tetragonal ordered Fe₂Ga₀.₅Al₂.₅(110) [P4/mmm], 8.2 Å film by SevenNet-0 (machine-learned potential) -> surface energy 1.61 J m⁻²
monoclinic CoNiTe₄(010) [C2/m], 7.7 Å film by AM05 (remark: doubtful: it includes the strain energy of another functional's geometry) -> surface energy 0.82 J m⁻²
In3SbS6 [P21/m], (010) surface, 7.7 Å film by rMS-RPBEl (remark: doubtful: it includes the strain energy of another functional's geometry) -> surface energy 0.12 J m⁻²
rhombohedral InBiTe₂(112̄0) [R3̄m], 9.0 Å film by r2SCAN meta-GGA -> surface energy 0.28 J m⁻²